First-principles data

amorphous Ga-Zn-O with Ga:Zn = 2:1, Zn atom (bonded to 4 O at 1.89 to 2.25 Å), melt-quench model no. 7, without defects by r²SCAN (remark: such values missed their lab check; a learned potential made the glass) => quadrupole coupling C_Q of ⁶⁷Zn 41.7 MHz, field-gradient asymmetry η 0.60
amorphous In-Zn-O with In:Zn = 1:1, Zn atom (neighbours O at 2.01, 2.01 and 2.04 Å; H at 1.68 Å; nearest metal Zn at 2.79 Å; 1.68 Å from the defect) at an O vacancy holding one H (charge +1; as H on metal; the missing O was bonded to 2 In and 2 Zn; nearest metals Zn at 1.9 Å, In at 2.1 Å, Zn at 2.6 Å, In at 3.0 Å and In at 3.6 Å) by r²SCAN (remark: such values missed their lab check; a learned potential made the glass) => quadrupole coupling C_Q of ⁶⁷Zn -11.4 MHz, field-gradient asymmetry η 0.65
amorphous In-Zn-O with In:Zn = 1:2, Zn atom (bonded to 4 O; 3.98 Å from the defect) at an O vacancy holding one H (charge -1; as H on metal; the missing O was bonded to 3 Zn; nearest metals Zn at 1.7 Å, Zn at 1.7 Å, Zn at 2.8 Å, Zn at 3.1 Å and In at 3.1 Å) by HSE06 on r2SCAN geometries (remark: such values missed their lab check; a learned potential made the glass; it may ionize in a larger cell; metals trap two of the electrons, and in HSE06 such forms are almost never as stable as charge +1; includes a lasting rearrangement of the glass) => quadrupole coupling C_Q of ⁶⁷Zn 17.4 MHz
non-crystalline In–Ga–Zn oxide with [In]:[Ga]:[Zn] = 1:1:4, Zn atom (bonded to 4 O; 2.78 Å from the defect) at interstitial H (charge -1; as a hydroxyl; nearest metals Zn at 2.5 Å, Zn at 2.7 Å, Zn at 2.8 Å, Zn at 2.8 Å and Ga at 3.0 Å) by r²SCAN (remark: such values missed their lab check; a learned potential made the glass; metals trap two of the electrons, and in HSE06 such forms are almost never as stable as charge +1; the sign means little, as η is near 1) => quadrupole coupling C_Q of ⁶⁷Zn -20.4 MHz, field-gradient asymmetry η 0.95
amorphous Ga-Zn-O with Ga:Zn = 1:2, Zn atom (bonded to 5 O; to 4 O without the defect; 3.97 Å from the defect) at an O vacancy (charge 0; the missing O was bonded to 1 Ga and 3 Zn; nearest metals Ga at 1.4 Å, Zn at 1.6 Å, Zn at 2.2 Å, Zn at 2.3 Å and Zn at 3.2 Å) by HSE06 on r2SCAN geometries (remark: such values missed their lab check; a learned potential made the glass) => quadrupole coupling C_Q of ⁶⁷Zn 14.2 MHz
non-crystalline In–Ga–Zn oxide with [In]:[Ga]:[Zn] = 2:1:3, Zn atom (bonded to 4 O; 3.10 Å from the defect) at an O vacancy holding one H (charge -1; as H on metal; the missing O was bonded to 3 In and 1 Zn; nearest metals In at 2.0 Å, Zn at 2.4 Å, In at 2.4 Å, In at 2.5 Å and Zn at 2.9 Å) by r²SCAN (remark: such values missed their lab check; a learned potential made the glass; metals trap two of the electrons, and in HSE06 such forms are almost never as stable as charge +1; includes a lasting rearrangement of the glass) => quadrupole coupling C_Q of ⁶⁷Zn 30.8 MHz, field-gradient asymmetry η 0.86
amorphous Ga-Zn-O with Ga:Zn = 1:5, Zn atom (bonded to 4 O; 3.48 Å from the defect) (the higher in coupling of 2 such) at an O vacancy with one H 2.8 Å away (charge -1; as H on metal; the missing O was bonded to 1 Ga and 2 Zn; the metals nearest to the vacant site are Zn at 1.5 Å, Ga at 1.6 Å, Zn at 1.9 Å, Zn at 3.2 Å and Zn at 3.5 Å) by r²SCAN (remark: such values missed their lab check; a learned potential made the glass; metals trap two of the electrons, and in HSE06 such forms are almost never as stable as charge +1) => quadrupole coupling C_Q of ⁶⁷Zn 20.6 MHz, field-gradient asymmetry η 0.64
amorphous In-Zn-O with In:Zn = 1:3, Zn atom (bonded to 5 O; to 4 O without the defect; 2.58 Å from the defect) at interstitial H (charge -1; as a hydroxyl; nearest metals In at 2.4 Å, In at 2.5 Å, Zn at 2.6 Å, Zn at 2.8 Å and In at 3.0 Å) by r²SCAN (remark: such values missed their lab check; a learned potential made the glass; it may ionize in a larger cell; metals trap two of the electrons, and in HSE06 such forms are almost never as stable as charge +1) => quadrupole coupling C_Q of ⁶⁷Zn -22.2 MHz, field-gradient asymmetry η 0.41
amorphous Ga-Zn oxide (Ga:Zn = 5:1), Zn atom (bonded to 4 O at 1.97 to 2.09 Å), defect-free, quenched sample 8 by r²SCAN (remark: such values missed their lab check; a learned potential made the glass) => quadrupole coupling C_Q of ⁶⁷Zn 23.2 MHz, field-gradient asymmetry η 0.20
amorphous In-Zn-O with In:Zn = 1:5, Zn atom (bonded to 4 O; 1.73 Å from the defect) at an O vacancy (charge +2; the missing O was bonded to 1 In and 3 Zn; nearest metals Zn at 1.7 Å, Zn at 1.9 Å, Zn at 2.5 Å, In at 2.7 Å and Zn at 3.3 Å) by HSE06 on r2SCAN geometries (remark: such values missed their lab check; a learned potential made the glass; includes a lasting rearrangement of the glass) => quadrupole coupling C_Q of ⁶⁷Zn 11.0 MHz
amorphous Ga-Zn-O with Ga:Zn = 1:1, Zn atom (bonded to 4 O at 1.92 to 2.14 Å), melt-quench model no. 4, without defects by HSE06 on r2SCAN geometries (remark: such values missed their lab check; a learned potential made the glass) => quadrupole coupling C_Q of ⁶⁷Zn 31.4 MHz
non-crystalline In–Ga–Zn oxide with [In]:[Ga]:[Zn] = 3:2:1, Zn atom (bonded to 4 O at 1.94 to 2.04 Å), melt-quench model no. 6, without defects by r²SCAN (remark: such values missed their lab check; a learned potential made the glass) => quadrupole coupling C_Q of ⁶⁷Zn -9.4 MHz, field-gradient asymmetry η 0.29
amorphous In-Ga-Zn oxide (In:Ga:Zn = 2:3:1), Zn atom (bonded to 5 O; 2.74 Å from the defect) at interstitial H (charge -1; as a hydroxyl; nearest metals Ga at 2.1 Å, Ga at 2.3 Å, In at 2.4 Å, Zn at 2.7 Å and Zn at 3.2 Å) by HSE06 on r2SCAN geometries (remark: such values missed their lab check; a learned potential made the glass; the structure isn't a minimum in HSE06; metals trap two of the electrons, and in HSE06 such forms are almost never as stable as charge +1) => quadrupole coupling C_Q of ⁶⁷Zn -27.3 MHz
non-crystalline In–Ga–Zn oxide with [In]:[Ga]:[Zn] = 1:3:6, Zn atom (bonded to 5 O at 1.97 to 2.40 Å), melt-quench model no. 5, without defects by HSE06 on r2SCAN geometries (remark: such values missed their lab check; a learned potential made the glass) => quadrupole coupling C_Q of ⁶⁷Zn 12.4 MHz
amorphous In-Ga-Zn oxide (In:Ga:Zn = 4:1:1), Zn atom (bonded to 4 O and 1 H; to 4 O without the defect; 1.96 Å from the defect) at interstitial H (charge -1; as H on metal; nearest metals In at 1.8 Å, Zn at 2.0 Å, In at 2.6 Å, Ga at 3.0 Å and Ga at 3.2 Å) by LAK on r2SCAN geometries (remark: such values missed their lab check; a learned potential made the glass; usually not the lowest form at this charge) => quadrupole coupling C_Q of ⁶⁷Zn 22.6 MHz
non-crystalline In–Ga–Zn oxide with [In]:[Ga]:[Zn] = 2:1:2, Zn atom (bonded to 5 O; to 4 O without the defect; 2.60 Å from the defect) at interstitial H (charge -1; as a hydroxyl; nearest metals Ga at 2.3 Å, Ga at 2.5 Å, Ga at 2.6 Å, Zn at 2.6 Å and In at 2.6 Å) by LAK on r2SCAN geometries (remark: such values missed their lab check; a learned potential made the glass; metals trap two of the electrons, and in HSE06 such forms are almost never as stable as charge +1; includes a lasting rearrangement of the glass) => quadrupole coupling C_Q of ⁶⁷Zn 20.9 MHz